HSE predicts that Cr on Mg's site in MgO (Fm-3m) (charge +2, spin 1, about C2h symmetry, nucleus: Mg with 6 O at 2.06 to 2.14 Å, 3.01 Å from the atom with the most spin, mean of 8 alike) (remark: the isotropic part lacks core polarization) has an isotropic HFCC of magnesium-25 of -0.78 MHz and a ²⁵Mg axial hyperfine parameter b (A∥ = a + 2b) of -0.20 MHz.